When Fe₃Au [Pm3̄m, no. 221] is calculated with MACE-MPA-0 (machine-learned potential), the compression modulus is 164 GPa.